crystal & case & functional & remark & isotropic ²⁹Si hyperfine coupling a [MHz] & axial ²⁹Si hyperfine coupling b (A∥ = a + 2b) [MHz] \\
\hline
low quartz (SiO$_2$) & boron in an interstitial position (B$_\text{i}$), charge +2, spin 1/2, about C1 symmetry, nucleus: Si with 4 O at 1.56 to 1.71 Å and 1 B at 2.33 Å, 2.33 Å from the atom with the most spin & r²SCAN on HSE06 geometries & this charge is never the stable one; the isotropic part lacks core polarization & -11.7 & -0.52 \\